Within r2SCAN+rVV10, the reaction Zr(HCOO)2* + F* + HCOOH(g) → Zr(HCOO)3* + HF(g) at the added Zr atom (originally bonded to 6 F) on β-ZrF$_4$(100) plus one ZrF$_4$ formula unit (1.54 nm² cell) (remark: not checked against measurements) is found to have a ligand uptake energy (negative = exothermic) of -0.07 eV.